At the r2SCAN+rVV10 level, a (11-20)-oriented BeCd2Mg2Te5 surface in R3m, No. 160 (9.0 Å film) (remark: doubtful: it includes the strain energy of another functional's geometry) shows a surface formation energy of 0.35 J m-2.
According to r2SCAN+rVV10, the (110) surface of rutile TiO2 in P42/mnm (9.6 Å film) has a surface formation energy of 1.17 J m-2. When TiO2 (rutile, P42/mnm) is measured, the mean surface energy is 2.2 J/m² (surface enthalpy).
At the DFT (PBE) level, a (010)-oriented Ge2N4Si surface in P21/m, No. 11 (6.0 Å film) (remark: doubtful: it includes the strain energy of another functional's geometry) shows a surface formation energy of 2.07 J m-2.
At the PET-MAD-S 1.6 (machine-learned potential) level, a (11-20)-oriented CuTa surface in P-6m2, No. 187 (9.8 Å film) shows a surface formation energy of 1.88 J m-2.
According to DFT (r2SCAN), a (010)-oriented IrSi2Ti surface in P21/m, No. 11 (8.0 Å film) (remark: doubtful: it includes the strain energy of another functional's geometry) has a surface formation energy of 1.36 J m-2.
At the DFT (PBEsol) level, a (11-20)-oriented ordered CuIn0.5Al0.5O2 surface in P-3m1, No. 164 (6.1 Å film) shows a surface formation energy of 0.81 J m-2.
According to DFT (PBEsol), the (11-20) surface of Hf2CN in R-3m (6.4 Å film) has a surface formation energy of 3.49 J m-2.
At the DFT (r2SCAN) level, a (100)-oriented BeCdP4Sn2 surface in I-4, No. 82 (8.5 Å film) shows a surface formation energy of 0.89 J m-2.
According to DFT (r2SCAN), the (11-20) surface of BeGeAs2 in R3m (7.6 Å film) (remark: doubtful: it includes the strain energy of another functional's geometry) has a surface formation energy of 0.81 J m-2.
At the DFT (PBE) level, a (010)-oriented PdSi2Ti surface in Pmn21, No. 31 (5.7 Å film) (remark: doubtful: it includes the strain energy of another functional's geometry) shows a surface formation energy of 0.84 J m-2.
At the DFT (PBE) level, the (100) surface of stannite Cu2CdGeSe4 in I-42m (14.3 Å film) (remark: doubtful: it includes the strain energy of another functional's geometry) shows a surface formation energy of 0.68 J m-2.
According to PET-OMat-S (machine-learned potential), a (110)-oriented ordered HgSe0.5Te0.5 surface in Pmc21, No. 26 (7.7 Å film) has a surface formation energy of 0.08 J m-2.
At the DFT (PBEsol) level, a (100)-oriented PtSi2Zr surface in Pmn21, No. 31 (6.1 Å film) (remark: doubtful: it includes the strain energy of another functional's geometry) shows a surface formation energy of 1.42 J m-2.
According to DFT (PBEsol), the (010) surface of In2Ga2As3Sb in Cm (10.6 Å film) has a surface formation energy of 0.51 J m-2.
According to MACE-MPA-0 (machine-learned potential), the (100) surface of θ-Al2O3 in C2/m (11.5 Å film) has a surface formation energy of 0.63 J m-2. When Al2O3 (phase not stated) is measured, the mean surface energy is 0.905 J/m² (polycrystal).
At the DFT-LDA level, the (010) surface of gallium (Ga) in Cmce, No. 64 (15.3 Å film) (remark: doubtful: it includes the strain energy of another functional's geometry) shows a surface formation energy of 1.20 J m-2. Experiment gives Ga (Cmce) a mean surface energy of 0.77 J/m² (293 K).
According to DFT (PBE), a (001)-oriented rock-salt yttrium mononitride surface (7.4 Å film) has a surface formation energy of 1.01 J m-2.
According to PET-OMAD-S (machine-learned potential), the (001) surface of Ta3Ge4Si2 in C222 (13.4 Å film) has a surface formation energy of 1.65 J m-2.
According to DFT (PBEsol), a (010)-oriented Mo2Ta2W surface in Fmmm, No. 69 (9.1 Å film) has a surface formation energy of 2.96 J m-2.
According to DFT (PBE), a (11-20)-oriented γ-molybdenum monocarbide surface in P-6m2, No. 187 (8.7 Å film) (remark: doubtful: it includes the strain energy of another functional's geometry) has a surface formation energy of 3.39 J m-2.
At the DFT (PBEsol) level, a (010)-oriented ordered Si0.5Ge0.5O2 surface in Cmmm, No. 65 (15.5 Å film) (remark: doubtful: it includes the strain energy of another functional's geometry) shows a surface formation energy of 1.15 J m-2.
At the DFT (PBE) level, a (010)-oriented ordered GeS0.2Te0.8 surface in Cm, No. 8 (8.1 Å film) (remark: doubtful: it includes the strain energy of another functional's geometry) shows a surface formation energy of 0.15 J m-2.
At the PET-OMat-S (machine-learned potential) level, the (11-20) surface of Nb2C in P-3m1 (7.8 Å film) shows a surface formation energy of 2.87 J m-2.
At the PW91 level, the (100) surface of In2AlP3 in I-4m2 (4.1 Å film) (remark: doubtful: it includes the strain energy of another functional's geometry) shows a surface formation energy of 0.59 J m-2.